Computed values

unsupported 8-cation-layer (011) slab cleaved from ferroelectric o-ZrO2 (Pca21), polar axis [001], 3 added O (peroxo) per side per 38 Å² cell; r²SCAN+rVV10 (remark: not checked against measurements; includes the effect of the field from its faces' net charge); surface excess stress per side of the slab, parallel to the 5.27 Å cell axis (negative if compressive): -2.10 N/m; excess in-plane normal force per unit width per face perpendicular to the 5.27 Å cell edge (positive in tension): -1.35 N/m; absolute in-plane excess shear stress per surface parallel to the 5.27 Å cell edge: 0.97 N/m